1. pristine RuAl (110) facet, surface Al atom (bonded to 6 Ru and 2 Al, and to F of the adsorbate; 0.1 Å above the adsorbate-free surface's top heavy atom; one of 2 alike) beside intact adsorbed MoF6, surface coverage 1.00 nm⁻²: RPBE ΔSCF on r²SCAN+rVV10 geometries (remark: its lab check passed, but had no case like this; partly dissociated, with a bond stretched by over 18%; at best metastable, as a reacted form is lower) core-level Al 2p3/2 binding-energy shift (relative to the substrate's own line) 0.75 eV
2. amorphous Al2O3 with 7.2 F per nm², surface Al atom (bonded to F and 3 O; 1.6 Å below the adsorbate-free surface's top heavy atom) beside intact adsorbed aniline, coverage 0.90 per nm²: HSE06 ΔSCF on r²SCAN+rVV10 geometries (remark: its lab check passed, but had no case like this; one small patch, and a learned potential made the glass; the surface is metastable, as it has a lower form; a bond of the surface opens) core-level Al 2p3/2 binding-energy shift (relative to the substrate's own line) -0.06 eV
3. pristine NiAl (110) facet, surface Al atom (bonded to 6 Ni and 3 Al, and to O of the adsorbate; 0.1 Å above the adsorbate-free surface's top heavy atom) beside reacted W(CO)6 (split into C5O5W (on Al and Ni) and CO (on Ni)), surface coverage 1.08 nm⁻²: PBEsol ΔSCF on r²SCAN+rVV10 geometries (remark: its lab check passed, but had no case like this; other products may be lower) core-level Al 2p3/2 binding-energy shift (relative to the substrate's own line) 0.48 eV
4. pristine AlN (10-10) facet, surface Al atom (bonded to 3 N, and to Cl of the adsorbate; level with the adsorbate-free surface's top heavy atom; Al-N 1.79 to 1.90 Å, Al-adsorbate Cl 2.32 Å; one of 2 alike) beside intact adsorbed TiCl4, surface coverage 1.08 nm⁻²: HSE06 ΔSCF on r²SCAN+rVV10 geometries (remark: its lab check passed, but had no case like this; partly dissociated, with a bond stretched by over 18%) core-level Al 2p3/2 binding-energy shift (relative to the substrate's own line) 0.51 eV